m-hafnium dioxide, niobium dopant on a hafnium site next to a fluorine dopant on an oxygen site (NbHf–FO), charge -1, spin 1/2, on the O site with 3 Hf at a mean 2.08 Å, about C1 symmetry, nucleus: Hf with 7 O at 2.08 to 2.25 Å, 3.21 Å from the atom with the most spin
functional: r2SCAN on HSE06 geometries
remark: hardly checked against measurements for such a metal; this charge is never the stable one; the isotropic part lacks core polarization
isotropic hyperfine coupling constant of ¹⁷⁷Hf: 7.65 MHz
¹⁷⁷Hf anisotropic hyperfine parameter b (A∥ = a + 2b): -1.76 MHz